r²SCAN run on AlO3Sc (C2/c) finished: distance from aluminum to the closest atom in its first coordination shell = 1.869 Å, distance from aluminum to the furthest atom in its first coordination sphere = 1.891 Å
GGA-PBEsol run on Al2AsGa2N3 (Pm) finished: distance from aluminum to the closest atom in its first coordination shell = 1.846 Å, distance from aluminum to the furthest atom in its first coordination sphere = 2.010 Å
GGA-PBEsol run on AlGaIn4Sb6 (Cm) finished: distance from aluminum to the closest atom in its first coordination shell = 2.676 Å, distance from aluminum to the furthest atom in its first coordination sphere = 2.717 Å
GGA-PBE run on Al3AsBi2Ga3Sb3 (Cm) finished: distance from aluminum to the closest atom in its first coordination shell = 2.505 Å, distance from aluminum to the furthest atom in its first coordination sphere = 2.776 Å
GGA-PBE run on Al3Co2Cu (C2/m) finished: distance from aluminum to the closest atom in its first coordination shell = 2.467 Å, distance from aluminum to the furthest atom in its first coordination sphere = 2.749 Å